Compound	Symmetry	Case	Functional	E_vac − EF [eV]	observed
(111)-oriented UB12 surface	No. 225	outermost layer 6 B, subsurface 3 B	r²SCAN	6.29	UB12 (Fm-3m): work function 2.96 eV (298 K)
(101)-oriented Rh5Sc4Ca surface	No. 123	outermost layer half a layer of CaRh, subsurface ScRh	r²SCAN	3.10	-
(001)-oriented SbTeSe3 surface	No. 11	outermost layer half a layer of Te, subsurface Se	r²SCAN+rVV10	5.17	-
(111)-oriented Cr3Si-type RhNb3 surface	-	outermost layer half a layer of Rh, subsurface 3 Nb	r²SCAN	3.77	-
(001)-oriented AlInZn2La surface	No. 119	outermost layer half a layer of Zn, subsurface InAl	r²SCAN	4.50	-
(103)-oriented Ru2LaGe2 surface	No. 139	outermost layer Ru, subsurface Ge	r²SCAN	3.97	-
(310)-oriented Ta3SiN4 surface	No. 221	outermost layer Ta2N2, subsurface TaSiN2	r²SCAN	3.83	-
(001)-oriented Zn4AgLa5 surface	No. 123	outermost layer La, subsurface Zn, La and Zn	r²SCAN	2.93	-